We ran PET-OMat-S (machine-learned potential) on TiNiSi-type GePtTi and found that its bulk modulus is 168 GPa.
When Cu$_3$Pb in Pmmn, no. 59 is calculated with PET-OMat-S (machine-learned potential), the bulk modulus is 70 GPa.
When BaLaNO in R3m, no. 160 is calculated with MACE-MPA-0 (machine-learned potential), the bulk modulus is 85 GPa.
When ordered Ga$_{0.75}$Al$_{0.25}$P$_{0.625}$Sb$_{0.375}$ in R3m, no. 160 is calculated with PET-OMAD-S (machine-learned potential), the bulk modulus is 65 GPa.